First-principles data

Crystal; Theory; Remark; Result
SnO(001)/CuAu(101) interface; r2SCAN+rVV10; -; interface distance d_int 2.30 Å
ZnCdSe (Zn content 37.5%)/Zn0.5625Cd0.4375S0.3125Se0.6875, strained to InP (001); HSE06 + spin-orbit coupling; -; "conduction band offset ΔEc (positive if lower in Zn0.375Cd0.625Se) 0.182 eV; valence band offset ΔEv (positive if lower in Zn0.5625Cd0.4375S0.3125Se0.6875) 0.0920 eV; calculated bandgap of Zn0.375Cd0.625Se 1.62 eV; calculated bandgap of Zn0.5625Cd0.4375S0.3125Se0.6875 1.89 eV"
Fm-3m InTe(100) on I4/mmm WSi2(001); r2SCAN+rVV10; -; "work per unit area to separate the interface into two free surfaces 1.16 J m⁻²; shortest distance across the interface 2.61 Å; contact potential difference (CPD) -0.178 eV"
Pmc21 InGaN2(100) [wurtzite (11-20)] on I-42d ZnSnP2(100), fit 2; r2SCAN+rVV10; -; "work per unit area to separate the interface into two free surfaces 1.41 J m⁻²; shortest distance across the interface 1.73 Å; interface dipole -0.982 eV"
Nb(110) deposited on CuInO2(01-12); r2SCAN+rVV10 with HSE06 band edges; this method failed a lab check: a barrier's change between two metals on one substrate; "n-type Schottky barrier height 0.106 eV; p-type Schottky barrier height 1.58 eV"
ZnSe/ZnMgS (Zn content 37.5%), strained to GaAs (001); HSE06 + spin-orbit coupling; -; "conduction band offset ΔEc (positive if lower in ZnSe) 0.374 eV; valence band offset ΔEv (positive if lower in Zn0.375Mg0.625S) 1.16 eV; calculated bandgap of ZnSe 2.32 eV; calculated bandgap of Zn0.375Mg0.625S 3.85 eV"
Sn(110) on top of CuAl(11-2); r2SCAN+rVV10; -; "work per unit area to separate the interface into two free surfaces 2.09 J m⁻²; shortest distance across the interface 2.60 Å; contact potential difference (CPD) 0.320 eV"
Im-3m Ta(110) on Fm-3m TiN(100), fit 2; r2SCAN+rVV10; -; "work per unit area to separate the interface into two free surfaces 2.76 J m⁻²; shortest distance across the interface 2.22 Å; contact potential difference (CPD) 2.10 eV"